DFT-r2SCAN gives tetragonal ZrNbMn2Ge2 [#99] a volume of 15.7 Å³ per atom.
DFT-r2SCAN gives hexagonal MoC [#194] (at the lattice parameters of MoN) a density of states within about 0.4 eV of the Fermi level of 0.334 states/eV per atom, a shear modulus (Hill average) of 242.2 GPa, a Young's modulus (Hill average) of 608.9 GPa, a Poisson's ratio (Hill average) of 0.257, a longitudinal speed of sound in a polycrystal of 9.111 km/s and a transverse speed of sound in a polycrystal of 5.210 km/s. Measurements on unstrained MoC (hexagonal) find a Poisson's ratio of 0.204.
SevenNet-0 (machine-learned potential) predicts that monoclinic Hg2Be3Se3Te2 [#8] (ε_[010] = +2%, uniaxial) has a volume of 24.2 Å³ per atom.
DFT-r2SCAN gives BaPbAl4O8 [Pm] (remark: doubtful) a mean electron mass of 4.24 electron masses.